First-principles data

Formula & Space group & Case & Method & Result \\
\hline
TaNbSi$_{2}$ (010) & Amm2, orthorhombic & d$_{slab}$ = 9.8 Å & GGA-PBE & work function 4.01 eV \\
NbTi3Si4 & Pmmm & under +1% of biaxial strain in the (001) plane (on the ordered crystal's own axes) & GGA-PBEsol & lattice constant a 3.584 Å; lattice constant b 4.355 Å; lattice constant c 7.505 Å \\